Simulation summary

According to r²SCAN+rVV10, hexagonal ThTeS in #189 has a mean atomic volume of 26 A^3/atom.